## bare Si(100), with buckled dimers (p(2×2)), reaction SiMe3Cl → SiMe3* + Cl* (dissociative adsorption), 1.18 nm² cell
r2SCAN+rVV10 results
remark: not checked against measurements
E_ads before reaction (negative = bound): -0.68 eV
ΔE_rxn from the separated reactants to the product: -2.25 eV
reaction energy at the most stable site found, from separated reactants to product: -2.34 eV